| crystal | symmetry | case | theory | remark | result |
|---|---|---|---|---|---|
| FrKCl2 | R-3m, No. 166 | (11-20) face, d_slab = 4.7 Å | r2SCAN+D3(BJ) | - | electron affinity (EA) 0.94 eV |
| ZrSnS2Te2 | P-3m1, No. 164 | neutral V_Te center, pure-element reservoirs, 24-atom supercell | MACE-MPA-0 (machine-learned potential) | doubtful: it includes the strain energy of another functional's geometry | defect formation energy 0.26 eV |
| Y3AsS2 | Immm, No. 71 | (100) face, d_slab = 3.9 Å | HSE | - | calculated VBM–CBM gap 0.00 eV |
| IrRuPtNiSi4 | Ima2 | - | PET-OMat-S (machine-learned potential) | - | highest phonon frequency at q = 0 for the cell used in the calculation 430.6 cm-1; energy relative to the composition-weighted average of Ir2PtNiSi4 and Ru2PtNiSi4 in their Amm2 forms -6.748 meV per atom |
| Ti3Ge | Pm-3n, No. 223 | - | HSE | - | electronic density of states near the Fermi level (within about 0.4 eV) 1.076 states/eV per atom |
| KMgCl3 (potassium magnesium trichloride) | P4/mbm, No. 127 | neutral V_Cl center (2-fold site), 40-atom supercell | GGA-PBEsol | - | net μ_spin per cell 1 μ_B; maximum local spin moment 0.061 μ_B |
| Y5Au4Al | P4/mmm | (101) surface, 3.5 Å film | GGA-PBEsol | - | surface energy γ 1.42 J/m2 |
| ScZnSn | Pnma, No. 62 | (010) face, d_slab = 6.4 Å | GGA-PBEsol | - | surface energy γ 1.12 J/m2 |